Simulation summary

elpasolite Cs2NaScBr6 (Fm-3m); r2SCAN+rVV10; E_f: -2.0 eV/atom
AuGeTeO6 (C2); r²SCAN; E_f: -1.0 eV/atom
LiCu2SbS4 (I-42m); HSE; E_f: -0.5 eV/atom
FeRh3 (Pm-3m); r²SCAN; E_f: -0.1 eV/atom
CrFe2 (P-3m1); r²SCAN; E_f: 0.2 eV/atom
Pa3AsN4 (P4/mmm); r²SCAN; E_f: -1.9 eV/atom
Th2GeAs (R-3m); r²SCAN; E_f: -1.3 eV/atom
NbSb2 (C2/m); r²SCAN; E_f: -0.3 eV/atom
CaNb2O4 (Cmm2); GGA-PBEsol; E_f: -2.8 eV/atom
Ti8O15 (C2/m); r²SCAN; E_f: -3.2 eV/atom; vs observed: Ti8O15 (P-1): formation enthalpy = -7105 kJ/mol (298 K)
SrIr2S4 (P21/m); r2SCANh; E_f: -1.1 eV/atom
NdCo4B4 (P4_2/n); r²SCAN; E_f: -0.4 eV/atom
Bi3(TeO6)(BO3) (P63); r²SCAN; E_f: -1.6 eV/atom
BaW30Al4Ge2B32 (Cmmm); r²SCAN; E_f: -0.3 eV/atom
Ag4Ru6O19 (I23); r²SCAN; E_f: -0.7 eV/atom
NaInGeSe4 (I-4); r2SCAN+rVV10; E_f: -0.7 eV/atom